Calculated properties

zinc-blende SiGe (F-43m), +3.6% shear strain between [001] and [110] / DFT (r2SCAN) / strain energy per atom: 6.683 meV per atom / shear component of the stress tensor: 2.782 GPa
Sr4P2HBr (R-3m) / DFT (r2SCAN) / lowest optical-branch frequency at the BZ center (negative for an imaginary mode): 41.15 cm^-1 / average electronic part of the relative permittivity: 5.184 / directionally averaged long-wavelength refractive index: 2.277
BeZnPb$_2$As$_4$ (I$\bar{4}$2m) / DFT (PBEsol) / cell volume per atom: 24.7 Å³ per atom
Ti$_3$Fe$_2$Ga (P4/mmm) / hybrid DFT (HSE06) / elastic constant C$_{33}$: 221.1 GPa / elastic constant C$_{44}$: 116.0 GPa / Voigt-Reuss-Hill Poisson ratio ν$_{VRH}$: 0.260 / speed of sound (longitudinal, polycrystalline): 6.814 km/s / transverse elastic wave velocity in the polycrystal: 3.882 km/s / θ$_D$ from elastic constants: 539.1 K
Mg$_3$Zn$_3$Y$_4$Mn$_2$ (I4/mmm) / HISS / theoretical band gap: 0.00 eV
InS (Pnnm), -1.2% biaxial strain in the (100) plane / DFT (r2SCAN) / first-shell S bond distance (max.): 2.547 Å / lattice strain Δd/d$_0$ of the (100) planes: 2.516 %
Pd$_6$CuAu$_2$Zn$_3$ (Cmmm), at 20 GPa / r2SCAN+SOC / D(E) averaged from about 0.4 eV below to about 0.4 eV above E$_F$: 0.247 states/eV per atom
FeIn (Cmmm) / DFT (PBEsol) / magnetization M: 0.96 μB per atom
LiAlI$_4$ (I$\bar{4}$), -1% biaxial strain in the (100) plane / DFT (r2SCAN) (remark: without LO-TO splitting) / highest Γ-point phonon frequency: 337 cm^-1
Rh$_3$Al$_2$In (P4/mmm) / DFT (r2SCAN) / (ρλ)_c: 11.84 10⁻¹⁶ Ω m²
Li3H3I2ClBr3 (Cm), -0.5% biaxial strain in the (001) plane / DFT (r2SCAN) (remark: without LO-TO splitting) / highest Γ-point phonon frequency: 2749 cm^-1
MgScIrSn (F$\bar{4}$3m) / MACE-MPA-0 (machine-learned potential) (remark: without LO-TO splitting) / highest Γ-point phonon frequency: 297 cm^-1